Computed values

MACE-MPA-0 (machine-learned potential) gives the (11-20) surface of BaPdAgZn in R3m (11.2 Å film) a surface energy per unit area of 0.6 J/m^2. HSE06 predicts that an In-on-Al substitution (In(Al)) (site 2 of 7) in WAl₄ in Cm, monoclinic (1 in 24) has a ΔE_sub of 1.1 eV. HSE06@PBE gives Ga2O3 in Ia-3 a theoretical maximum gap around the Fermi energy of 4.146 eV and a theoretical occupied-unoccupied gap of 4.146 eV. In experiments on Ga2O3 (β, C2/m), the band gap is 4.7 eV (approximate). PBEsol gives F substituting for O in SrZnO2 in P3121 (1 in 18) a ΔE_sub of 0.3 eV. HSE12 predicts that the BaTeI(010) surface in Immm, orthorhombic (16.2 Å film) has an electron affinity of 3.2 eV. r2SCAN gives Ba₄SrCa₃Te₈ in R3̄m, rhombohedral a crystallographic density D_x of 4.761 g/cc, an avg. NN distance r_NN of 3.330 Å, an a-axis lattice constant of 9.563 Å, a lattice parameter c of 23.49 Å, a mean interatomic distance between strontium and its 6 nearest neighbouring atoms of 3.330 Å and a mean interatomic distance between calcium and its 6 nearest neighbouring atoms of 3.274 Å. HSE06 gives Sr₄NiO₆ in R3̄c, rhombohedral a theoretical occupied-unoccupied gap of 2.904 eV. r2SCAN gives VMnCoPt in P1̄, triclinic (remark: doubtful) a volume per atom of 13 Å3/atom.